DFT results

Calculations on AlN (at 6 GPa) with HSEsol yield a calculated VBM–CBM gap of 5.60 eV. In experiments on AlN (wurtzite, P63mc) at ambient pressure, the band gap is 6.2 eV (298 K).